Simulation summary

compound	case	theory	remark	C_Q(¹⁷O) [MHz]
low-density a-InGaZnO4 model with ρ = 4.75 g·cm⁻³	O atom (bonded to 1 Ga and 2 Zn at 1.81 to 1.99 Å), defect-free, melt-quenched sample 6	LAK on r2SCAN geometries	such values missed their lab check; a learned potential made the glass	4.88